Simulation summary

- HfB2 (space group P6/mmm), La migration by the vacancy mechanism, on Hf's site, paired with a vacancy of Hf, rich limits set by the pure elements or spontaneous vacancies, ignoring other compounds: RPBE on r2SCAN geometries (remark: the same calculation in r2SCAN missed its lab check; may not be converged with the cell's size; diffusion in real samples may be far faster) Ea for diffusion, equilibrium cv, Hf-rich 10.41 eV, Ea for diffusion, equilibrium cv, B-rich 7.48 eV
- molybdenum phosphide (space group No. 187), interstitial Ir: DFT-r2SCAN (remark: not checked against measurements) heat of solution of Ir from bulk iridium 5.53 eV
- a Si dangling bond (backed by three Si) with added OH near the interface of SiO2 on Si0.75Ge0.25(001) strained to Si, 0.8 Å into the Si0.75Ge0.25 from interface 2: DFT-r2SCAN (remark: one site in one model; shallow levels aren't counted; a lower structure may be missing; its depth differs with its charge) stable charge state q for EF anywhere in the Si0.75Ge0.25 band gap 0.00 e
- monoclinic gallium oxide, defect pair of Ca substituting for Ga and Al substituting for Ga, charge 0, spin 1/2, on the Ga site with 6 O at a mean 2.00 Å and the Ga site with 6 O at a mean 2.00 Å, about C1 symmetry, nucleus: Ga with 4 O at 1.79 to 1.88 Å, 3.37 Å from the atom with the most spin: PBEsol on HSE06 geometries (remark: the isotropic part lacks core polarization) A_iso(⁶⁹Ga) -16.7 MHz, ⁶⁹Ga anisotropic hyperfine parameter b (A∥ = a + 2b) 0.61 MHz
- beta-silicon nitride, Cd substituting for Si, charge -2, no free-carrier scattering, 1e20 defects/cm³: PBEsol (partly with r2SCAN force constants) + T-matrix and Boltzmann transport (remark: the same calculation in r2SCAN missed its lab check on dopants that give free carriers; this method makes the pure crystal's conductivity far too high) average phonon-defect relaxation rate 1/τ at 2 THz, mass mismatch only 1.9 ns⁻¹, average phonon-defect relaxation rate 1/τ at 3 THz, mass mismatch only 16 ns⁻¹, average phonon-defect relaxation rate 1/τ at 4 THz, mass mismatch only 67 ns⁻¹, average phonon-defect relaxation rate 1/τ at 6 THz, mass mismatch only 160 ns⁻¹, average phonon-defect relaxation rate 1/τ at 8 THz, mass mismatch only 80 ns⁻¹, average phonon-defect relaxation rate 1/τ at 12 THz, mass mismatch only 60 ns⁻¹
- molybdenum (space group No. 229), pair of substitutional Ti and S atoms on the Mo sublattice, 108-site supercell: DFT-r2SCAN (remark: not checked against measurements; only an order of magnitude, with no vibrational entropy) log10 of the equilibrium association constant K = [XY]/([X][Y]) in dilute solution at 100 °C (pair and free-solute concentrations per host atom) 1.2, log10 of the equilibrium association constant K = [XY]/([X][Y]) in dilute solution at 400 °C (pair and free-solute concentrations per host atom) 0.7
- Ga dangling bond backed by two As atoms and one O atom near the Al2O3 interface with the cation-terminated (001) face of In0.5Ga0.5As, 0.5 Å into the In0.5Ga0.5As from interface 1, the upper cation-terminated (001) face of In0.5Ga0.5As against Al2O3, total charge 0, reaction: Ga• + HF → Ga-F + H: r2SCAN+rVV10 (remark: one path at one site in one model; the released atom ends up bonded, not free; an end point may not be fully relaxed; more than one step, with one saddle converged; the path dips below its start; the reactants have a lower arrangement; not checked against measurements) energy barrier from the initial state to the transition state 0.62 eV
- saddle point for the gas-phase CoCl2 + SiH2I2 → CoClI + SiH2ClI ligand-exchange reaction, quartet path: ωB97X-D3(BJ) unsigned imaginary frequency νi 189 1/cm, Co···I separation in the additional bonding contact between the reactants 2.72 Å, Mayer bond order (MBO) of the additional Co–I bond linking the reactants 0.46, Hirshfeld fragment charge (first reactant) -0.16 e, fragment spin population of reactant 1 2.83